Computed values

Compound	Symmetry	Theory	ΔEf [eV atom⁻¹]
V7Hg2	I4/mmm	DFT (r2SCAN)	0.05
SmAgTe2	P3m1	r²SCAN+rVV10	-1.06
MgReB4	Pbam	DFT (r2SCAN)	-0.22
Mg18Ni8CdInSb8Te12	Pm	DFT (r2SCAN)	-0.66
Mo4S35	P-1	r²SCAN+D4	-0.27
BeAlSiAs3	C2	DFT (r2SCAN)	-0.37
silver(I) tellurate	Pbcn	DFT (r2SCAN)	-0.66
BaCaTe2	Fd-3m	r²SCAN+rVV10	-2.00
Ni2Te3	R-3c	DFT (r2SCAN)	-0.17
hafnium(III) bromide	P63/mcm	r²SCAN+rVV10	-1.48
BaDyCuSe3	Cmcm	r²SCAN+rVV10	-1.86
GaAlSe3	Cmc21	r²SCAN+rVV10	-0.83
Al2Te2Se	C2221	r²SCAN+rVV10	-0.66
HfTiNb2C4	Cmmm	DFT (r2SCAN)	-0.85
WNi12Sn2Te2	Amm2	DFT-PBEsol	-0.18
AcSCl	Pnma	r²SCAN+rVV10	-2.73